First-principles data

* As1 Li6 Sb1 [P-6m2], 1 + 1 superlattice: PET-OMAD-S (machine-learned potential) ΔEf -0.67 eV atom⁻¹